{"compound": "monoclinic SeO4", "space_group": "C2/c, monoclinic", "method": "B3LYP", "remark": "not the ground state", "net spin moment [μB per atom]": 0.40}
{"compound": "tetragonal ScMn3Pd12", "space_group": "P4/mmm, tetragonal", "method": "rMS-RPBEl", "net spin moment [μB per atom]": 0.89}
{"compound": "cubic Ba2MnCrO6", "space_group": "Fm-3m, cubic", "system": "P = 10 GPa", "method": "r²SCAN", "net spin moment [μB per atom]": 0.50}
{"compound": "tetragonal RbCuMnTe2", "space_group": "I-4m2, tetragonal", "system": "uniaxial strain ε = -2.4% along [001]", "method": "r²SCAN", "net spin moment [μB per atom]": 1.00}
{"compound": "Ba2SrFeSe6", "space_group": "I4/m", "method": "r²SCAN", "net spin moment [μB per atom]": 0.40}
{"compound": "Sr2CoWO6", "space_group": "Fm-3m", "system": "on the lattice of Ba2CoWO6", "method": "PBEsol", "net spin moment [μB per atom]": 0.30}
{"compound": "cubic TaRuFeIn", "space_group": "F-43m, cubic", "system": "with the lattice vectors of TaRuFeAl", "method": "PBEsol", "net spin moment [μB per atom]": 0.00}
{"compound": "orthorhombic MnRuCo3Ni3", "space_group": "Amm2, orthorhombic", "method": "r²SCAN", "net spin moment [μB per atom]": 1.49}